First-principles data

Formula & Space group & Case & Theory & Remark & Result \\
\hline
tetragonal AlHf$_2$VO$_8$ & I$\bar{4}$, #82 & +3.6% (001) biaxial strain, out-of-plane dimension fixed & PBE & - & strain energy per atom 42.31 meV atom⁻¹; mean in-plane normal stress in the tension-positive convention 16.61 GPa \\
tetragonal HfZrO$_4$ & P$\bar{4}$m2, #115 & biaxial ε$_∥$ = -1.5%, (001) plane & HSE06@PBE & - & calculated direct band gap 6.466 eV \\
orthorhombic ScBN$_2$ & Amm2, #38 & - & LDA & - & electronic DOS in a window of about ±0.4 eV centered on the Fermi energy 0.192 states/eV per atom \\
hexagonal Sn$_6$SiO$_8$ & P6$_3$mc, #186 & biaxial ε$_∥$ = -0.8%, (0001) plane & PBEsol & doubtful & directionally averaged hole effective mass (harmonic mean) 1.255 m₀ \\